| Formula | Space group | System | Functional | Remark | Result |
|---|---|---|---|---|---|
| NaBiO₃(0001) [R3̄] on top of MoS₂(0001) [P6₃/mmc] | - | - | r2SCAN+rVV10 with HSE06 band edges | - | valence offset (film less substrate) -1.58 eV; conduction offset (film less substrate) -0.396 eV |
| P41212 SiO2(001) on F-43m BeSe(110) | - | - | r2SCAN+rVV10 | - | work of separation 1.77 J/m²; shortest distance across 1.46 Å; interface dipole 2.11 eV |
| NaCl-type PaN | - | (100)-oriented surface | DFT-r2SCAN | - | surface energy 1.9 J/m² |
| BaHCl(101) [P4/nmm]/BaHBr(101) [P4/nmm] interface, lattice match 4 | - | - | r2SCAN+rVV10 | - | work of separation 0.989 J/m²; shortest distance across 2.64 Å; interface dipole -0.339 eV |
| LaB₆(111) [Pm3̄m]/Pd₃Sn(111) [Pm3̄m] interface | - | - | r2SCAN+rVV10 | - | work of separation 2.76 J/m²; shortest distance across 2.31 Å; contact potential -0.678 eV |
| Ru(0001) [P6₃/mmc]/BaHI(001) [P4/nmm] interface | - | - | r2SCAN+rVV10 | this method failed a lab check: work of separation | work of separation 0.805 J/m² |
| MgCl₂(0001) [P3̄m1]/MgH₂(110) [P4₂/mnm] interface | - | - | r2SCAN+rVV10 | - | work of separation 0.158 J/m²; shortest distance across 2.92 Å; interface dipole -0.241 eV |
| Cu₂ZnGeSe₄(001) [I4̄2m] on top of BN(100) [F4̄3m] | - | - | r2SCAN+rVV10 with HSE06 band edges | - | valence offset (film less substrate) 0.963 eV; conduction offset (film less substrate) -4.03 eV |
| interface between Pt(001) and CaSnO₃(001) | - | - | r2SCAN+rVV10 | - | spacing 1.94 Å |
| AlAs(111)B [F4̄3m] on top of GaGeTe(0001) [R3̄m], lattice match 2 | - | - | r2SCAN+rVV10 with HSE06 band edges | - | valence offset (film less substrate) 0.00132 eV; conduction offset (film less substrate) 1.18 eV |
| CoSn₂(110) [I4/mcm]/ZnSiO₃(100) [C2/c] interface | - | - | r2SCAN+rVV10 | - | shortest distance across 2.23 Å; interface dipole 0.498 eV |
| BeO(112̄0) [P6₃mc] on top of Mg₂Si(110) [Fm3̄m], lattice match 2 | - | - | r2SCAN+rVV10 with HSE06 band edges | - | valence offset (film less substrate) -4.99 eV; conduction offset (film less substrate) 4.07 eV |
| MgPdF₆(011̄2) [R3̄] on top of LuNbO₄(010) [C2/c] | - | - | r2SCAN+rVV10 with HSE06 band edges | - | valence offset (film less substrate) -1.39 eV; conduction offset (film less substrate) -2.35 eV |
| Al₂O₃(0001) [R3̄c]/ThO₂(111) [Fm3̄m] interface | - | - | r2SCAN+rVV10 | - | work of separation 1.36 J/m²; shortest distance across 1.84 Å; interface dipole 0.491 eV |
| Pnma LaGaO3(001) on R-3c LaAlO3(10-14) | - | - | r2SCAN+rVV10 | - | work of separation 3.56 J/m²; shortest distance across 1.89 Å; interface dipole 0.194 eV |
| NaF(100) [Fm3̄m]/Ca₄P₂O(001) [I4/mmm] interface, lattice match 2 | - | - | r2SCAN+rVV10 | - | work of separation 0.503 J/m²; shortest distance across 2.31 Å; interface dipole -1.33 eV |
| CdF₂(110) [Fm3̄m] on top of ZnS(110) [F4̄3m] | - | - | r2SCAN+rVV10 with HSE06 band edges | - | valence offset (film less substrate) -3.19 eV; conduction offset (film less substrate) -1.37 eV |
| ThN(110) [Fm3̄m] on GaN(112̄0) [P6₃mc], lattice match 3 | - | - | r2SCAN+rVV10 with HSE06 band edges | this method failed a lab check: a barrier's change between two metals on one substrate | electron barrier 0.837 eV; hole barrier 2.36 eV |
| RbCl(100) [Fm3̄m]/SiC₂N₄(100) [Pn3̄m] interface | - | - | r2SCAN+rVV10 | - | shortest distance across 2.15 Å; interface dipole -2.73 eV |
| SnO₂(100) [P4₂/mnm] on top of InSb(110) [F4̄3m] | - | - | r2SCAN+rVV10 with HSE06 band edges | - | valence offset (film less substrate) -3.10 eV; conduction offset (film less substrate) -0.335 eV |
| SnF₄(001) [I4/mmm]/CsPbBr₃(100) [Pm3̄m] interface | - | - | r2SCAN+rVV10 | - | work of separation 0.249 J/m²; shortest distance across 3.27 Å; interface dipole 1.99 eV |
| dysprosium nickel silicide (DyNi₂Si) | R3̄m | - | DFT-r2SCAN | the crystal is unstable | energy given off on taking up solid Al 1.18 eV per Al atom |
| SrO(100) [Fm3̄m] on top of ZrO₂(100) [P4₂/nmc], lattice match 3 | - | - | r2SCAN+rVV10 with HSE06 band edges | - | valence offset (film less substrate) 0.174 eV; conduction offset (film less substrate) -0.744 eV |
| AgI(100) [F4̄3m] on top of Ag₂SiS₃(001) [P2₁/c] | - | - | r2SCAN+rVV10 with HSE06 band edges | - | valence offset (film less substrate) 0.486 eV; conduction offset (film less substrate) 0.254 eV |